First-principles data

## Li9BiSb2 (Immm), -1.5% equibiaxial strain in (001)
HSE06 results
longest Li–neighbour distance in the first coordination sphere: 3.298 Å
lattice strain perpendicular to the (001) planes: 0.246 %